Within HSE06, Mg2HfZrN4 [P2/m] is found to have a formation energy of -1.5 eV atom⁻¹. AgCu5 [P-3m1] was studied in rev-vdW-DF2 (remark: doubtful: it includes the strain energy of another functional's geometry), where its formation energy equals 0.1 eV atom⁻¹. Within WC, Cs2NaZnF6 [Fm-3m] is found to have a formation energy of -2.5 eV atom⁻¹. CsKCd2As2 [P3m1] was studied in PBEsol, where its formation energy equals -0.3 eV atom⁻¹. ZnAl2GeO6 [P4/mmm] was studied in MACE-MPA-0 (machine-learned potential), where its formation energy equals -1.1 eV atom⁻¹. In7P6Sb [R3m] was studied in HSE06 (remark: doubtful: it includes the strain energy of another functional's geometry), where its formation energy equals -0.3 eV atom⁻¹. SnPd2Cu [P4/mmm] was studied in HSE06, where its formation energy equals -0.5 eV atom⁻¹. Ni5ZnAl2 [Cmmm] was studied in r²SCAN+rVV10 (remark: doubtful: it includes the strain energy of another functional's geometry), where its formation energy equals -0.5 eV atom⁻¹. Within optB88-vdW, HfAuGa [P-62m] is found to have a formation energy of -0.4 eV atom⁻¹. C2H6Hg [P21/c] was studied in r²SCAN+D3(BJ), where its formation energy equals -0.1 eV atom⁻¹. NbW3Co8 [P-4m2] was studied in PBEsol, where its formation energy equals -0.1 eV atom⁻¹. La4BiTe3 [Cmmm] was studied in PET-MAD-S 1.6 (machine-learned potential), where its formation energy equals -1.7 eV atom⁻¹.